When the Σ51 (551)[1-10] symmetric tilt grain boundary in diamond-cubic Ge is calculated with r2SCAN, the shortest distance between two germanium atoms is 2.39 Å.